{"formula": "a-Si3N4 slab terminated by NH2 (4.3 nm⁻²) and NH (4.3 nm⁻²)", "case": "reaction RuO4 → RuO4* (in which the surface's Si-N bond parts) at a full inhibitor layer of trichloro(propyl)silane (bound by Si(nPr)Cl3 + H* → SiC3H7Cl2* + HCl; 2.6 per nm²), lateral cell area 1.16 nm², under 10 Pa of gas", "xc": "transition-state theory on r²SCAN+rVV10", "remark": "not checked against measurements; from a constrained structure, not a true saddle; its edge-sharing tetrahedra may be unusually reactive; its electronic state is in doubt; one patch of a glass that a learned potential made; the final products' energy is unknown; the slab has a lower form; with estimated vibrations", "log10(net TOF / s⁻¹) at 150 °C, without competing reactions": -42.9, "log10(net TOF / s⁻¹) at 250 °C, without competing reactions": -34.5, "log10(net TOF / s⁻¹) at 350 °C, without competing reactions": -28.8}
{"formula": "amorphous Al2O3 with 7.2 OH per nm²", "case": "reaction O-H* + MoO2Cl2 → O-MoO2Cl* + HCl at a full inhibitor layer of 1,2-ethanedithiol (bound by ethanedithiol + OH* → C2H5S2* + H2O; 2.7 per nm²), less one molecule per cell,, 1.11 nm² cell, gas at 10 Pa", "xc": "transition-state theory on rev-vdW-DF2//r²SCAN+rVV10", "remark": "not checked against measurements; one patch of a glass that a learned potential made; the slab has a lower form; with estimated vibrations", "log10(net TOF / s⁻¹) at 250 °C, without competing reactions": 1.4, "log10(net TOF / s⁻¹) at 400 °C, without competing reactions": 0.7, "log10(net TOF / s⁻¹) at 550 °C, without competing reactions": 0.3}
{"formula": "a-SiO2 slab with 4.1 surface OH per nm²", "case": "reaction [C11H19O2]* + Ru(tmm)(CO)3 → [C11H19O2]Ru(tmm)(CO)2* + CO (Ru(tmm)(CO)3 = tricarbonyl(trimethylenemethane)ruthenium) at a full inhibitor layer of 2,2,6,6-tetramethyl-3,5-heptanedione (enol) (bound by Hthd + OH* → C11H19O2* + H2O; 1.4 per nm²), less one molecule per cell,, lateral cell area 1.45 nm², under 10 Pa of gas", "xc": "transition-state theory on HSE06-D3(BJ)//r²SCAN+rVV10", "remark": "not checked against measurements; from a constrained structure, not a true saddle; one patch of a glass that a learned potential made; the final products' energy is unknown; the slab has a lower form; with estimated vibrations", "log10(net TOF / s⁻¹) at 150 °C, without competing reactions": -45.3, "log10(net TOF / s⁻¹) at 250 °C, without competing reactions": -37.0, "log10(net TOF / s⁻¹) at 350 °C, without competing reactions": -31.3}
{"formula": "W (110), bare", "case": "reaction [S]* + HfCl4 → Cl* + [S]HfCl3* at a full inhibitor layer of benzenethiol (bound by PhSH → C6H5* + S* + ½ H2; 2.0 per nm²), lateral cell area 1.48 nm², under 10 Pa of gas", "xc": "transition-state theory on r²SCAN+rVV10", "remark": "not checked against measurements; the product can fall back, so it assumes a further step that takes 1 s; with estimated vibrations", "log10(net TOF / s⁻¹) at 150 °C, without competing reactions": -0.3, "log10(net TOF / s⁻¹) at 250 °C, without competing reactions": -2.3, "log10(net TOF / s⁻¹) at 350 °C, without competing reactions": -4.1}
{"formula": "clean TiN(100)", "case": "reaction MoO2Cl2 → MoO2Cl* + Cl* at a full inhibitor layer of butyltrihydroxysilane (bound by Si(nBu)(OH)3 → SiC4H11O3* + ½ H2; 5.6 per nm²), lateral cell area 1.78 nm², under 10 Pa of gas", "xc": "transition-state theory on optB88-vdW//r²SCAN+rVV10", "remark": "not checked against measurements; from a constrained structure, not a true saddle; its electronic state is in doubt; the final products' energy is unknown; with estimated vibrations", "log10(net TOF / s⁻¹) at 250 °C, without competing reactions": -53.4, "log10(net TOF / s⁻¹) at 400 °C, without competing reactions": -42.0, "log10(net TOF / s⁻¹) at 550 °C, without competing reactions": -34.7}
{"formula": "Ru (0001), bare", "case": "reaction AlMe2(OiPr) → AlMe(OiPr)* + Me* (AlMe2(OiPr) = isopropoxodimethylaluminium) at a full inhibitor layer of acetylacetone (enol) (bound by Hacac → C5H7O2* + ½ H2; 2.5 per nm²), less one molecule per cell,, lateral cell area 1.57 nm², under 10 Pa of gas", "xc": "transition-state theory on optB88-vdW//r²SCAN+rVV10", "remark": "not checked against measurements; other bonds change too; with estimated vibrations", "log10(net TOF / s⁻¹) at 150 °C, without competing reactions": 4.4, "log10(net TOF / s⁻¹) at 250 °C, without competing reactions": 4.3, "log10(net TOF / s⁻¹) at 350 °C, without competing reactions": 4.3}
{"formula": "a-HfO2 slab with 6.7 surface OH per nm²", "case": "reaction O-H* + BCl3 → O-BCl2* + HCl, lateral cell area 1.19 nm², under 10 Pa of gas", "xc": "transition-state theory on rev-vdW-DF2//r²SCAN+rVV10", "remark": "this method missed its lab check on sticking probabilities; includes a surface proton's move; one patch of a glass that a learned potential made; the adsorbed product is no minimum; the products lie above the transition state; the saddle covers only an earlier part of the step; with estimated vibrations", "log10(net TOF / s⁻¹) at 150 °C, without competing reactions": 4.2, "log10(net TOF / s⁻¹) at 250 °C, without competing reactions": 4.3, "log10(net TOF / s⁻¹) at 350 °C, without competing reactions": 4.3, "log10(net TOF / s⁻¹) at 450 °C, without competing reactions": 4.3}
{"formula": "Mo (110), bare", "case": "reaction C2H3O* → CH3* + CO* at a full inhibitor layer of acetic acid (bound by AcOH → C2H3O* + O* + ½ H2; 3.9 per nm²), lateral cell area: 1.54 nm²", "xc": "transition-state theory on r²SCAN+rVV10", "remark": "this method missed its lab check on layers' densities and losses; faster ways of decomposing weren't searched; the product can fall back, so it assumes a further step that takes 1 s; the products may lie far above their lowest places", "log10(net TOF / s⁻¹) at 150 °C, without competing reactions": -11.7, "log10(net TOF / s⁻¹) at 250 °C, without competing reactions": -9.5, "log10(net TOF / s⁻¹) at 350 °C, without competing reactions": -8.0, "log10(net TOF / s⁻¹) at 450 °C, without competing reactions": -6.9}